Crystal & Symmetry & System & Functional & Remark & Result \\
\hline
clean Si(001)-2×1 & - & reaction PH3(g) → PH2* + H* (dissociative adsorption; PH2 goes to the Si atom and H to the Sb atom) at the two atoms of one dimer (bare Si and bare Sb), 2.36 nm² cell & RPBE//r2SCAN+rVV10 & r2SCAN+rVV10 missed its lab check on barriers & transition-state energy (relative to the separated reactants) 0.69 eV; reverse barrier 0.78 eV \\
the aqueous cleavage of the Si-N bond of Si(NHSiH3)2(OH)-NHSiH3 (a cluster model of silicon nitride) by H2PO4⁻ & - & 3 further explicit waters, etchant at 1 mol/L, associative path & LC-ωPBE-D3(BJ)/SMD//B3LYP-D4 & this method missed its lab check; ωB97M-V's Si-N barriers are far below those from measured etch rates & Gibbs energy barrier at 25 °C (largest rise from the reactants or any minimum reached first) 50.3 kJ/mol; log10 of the Eyring rate per bond in s⁻¹ (25 °C, 1 mol/L of etchant) 4.0 \\
bcc Fe & Im-3m & P on Fe's site & RPBE & this method missed its lab check & change in formation energy at a hydrostatic volume change of -1.5% 5 meV; change in formation energy at a hydrostatic volume change of +1.5% -20 meV; change in formation energy at -2% biaxial strain in the (110) plane -4 meV; change in formation energy at +2% biaxial strain in the (110) plane -40 meV; change in formation energy at -1% strain under uniaxial stress along [100] 0 meV; change in formation energy at +1% strain under uniaxial stress along [100] -5 meV \\
reaction RuCp(CO)2* → Ru(CO)2* + (Cp)* on Ru(0001) & - & - & r2SCAN+rVV10//rev-vdW-DF2 & this method puts whole depositions too far uphill & reaction energy (each species adsorbed separately) -0.16 eV \\